DFT results

r2SCAN meta-GGA run on SrCaRu2O6 in #38, H_O center (site 2 of 4), 1/18 substitution finished: a-axis lattice constant = 7.279 Å, b = 3.185 Å, c = 9.920 Å, average nearest-neighbor distance at the 2-coordinate dopant site = 1.839 Å, relative change in mean atomic volume = -0.441 %
DFT (PBEsol) run on Zr5Fe4Rh in #123 finished: a-axis lattice constant = 3.149 Å, c = 15.85 Å, D_calc = 8.270 g/cm3, nearest-neighbor distance averaged over all atoms = 2.716 Å, smallest interatomic separation = 2.693 Å